Computed values

With LDA, we obtain for a (100) superlattice of anatase TiO2 and GeO2 (2 and 2 cation planes in turn, stress-free) (remark: not checked against measurements) an energy relative to 0.5 anatase TiO2 + 0.5 rutile GeO2 of 162.7 meV per formula unit.